Ag2As2S3Te3 [Cm], +1% biaxial strain in the (001) plane, other dimensions held; DFT (PBEsol); density of electronic states g(E) within roughly 0.2 eV on either side of the Fermi level 0.340 states/eV per atom
MoNb2CN2 [P3m1]; DFT (PBEsol); second-order elastic constant C33 433.1 GPa; second-order elastic constant C44 129.4 GPa; ν_VRH 0.329; longitudinal acoustic velocity (polycrystalline average) 7.500 km/s; transverse acoustic velocity vT in polycrystalline form 3.784 km/s; Debye temperature from elastic constants 577.2 K
Zr2V2GeSi [P4mm]; PET-OMat-S (machine-learned potential); GH 52.52 GPa; E_VRH 140.8 GPa; second-order elastic constant C11 178.8 GPa; second-order elastic constant C12 168.6 GPa; second-order elastic constant C13 87.02 GPa; second-order elastic constant C33 282.4 GPa
Sc2Ge2Te5 [P-3m1]; DFT (PBE) (remark: doubtful: it includes the strain energy of another functional's geometry); heat of formation -0.67 eV/atom
ZrTe2I2, sheet, on the lattice of ThTe2I2; DFT (PBEsol); valence band maximum below the vacuum level 5.29 eV
ordered AlAs0.5Sb0.5 [R3m], -1.5% biaxial strain in the (0001) plane; PBEsol0; calculated VBM–CBM gap 1.78 eV
Ga2AlP3 [I-4m2], -1.6% biaxial strain in the (001) plane; DFT (PBE); length of lattice vector a 3.833 Å; unit-cell edge length c 16.73 Å; D_calc 3.505 g/cm³; average distance from each atom to its closest neighbor 2.368 Å; minimum distance from P to its nearest neighbors 2.368 Å; distance from phosphorus to the furthest atom in its first coordination sphere 2.373 Å
NbAl5 [P-3m1]; WC; density of electronic states g(E) within roughly 0.4 eV on either side of the Fermi level 0.475 states/eV per atom